RbNa2Au3Bi2 in R-3m, rhombohedral, neutral Na vacancy, 32 atoms per supercell
functional: PBEsol
calculated gap between filled and empty levels: 0.000 eV

NiAs-type IrSn in P63/mmc, Sb substituting for Ir, 16.7% Sb
functional: r²SCAN
density of states within about 0.4 eV of the Fermi level: 0.458 states/eV per atom

monoclinic sodium hexafluoroscandate, substitutional Se on the F site (site 1 of 3), substitution level 1/24
functional: r²SCAN
net spin moment of the cell: 1 μB
largest spin moment on one atom: 0.632 μB

Y3GeTe2 in Immm, orthorhombic
functional: r²SCAN
volume: 28.2 Å³/atom

vysotskite (palladium sulfide) in P4_2/m, tetragonal, substitutional Fe on the Pd site (site 2 of 3), substitution level 1/16
functional: PBEsol
largest spin moment on one atom: 2.066 μB

MgSc4PtCu2 in R-3m, rhombohedral, neutral Cu vacancy, 32 atoms per supercell
functional: r2SCAN-L
density of states within about 0.4 eV of the Fermi level: 0.826 states/eV per atom

Zn3TlInSe6 in R3, rhombohedral
functional: DD-r2SCANH
calculated band gap: 1.26 eV

Cd2SnGeAs4(100) in I-42m, tetragonal, 11.8-Å-thick slab
functional: HSE06
ionization energy: 5.34 eV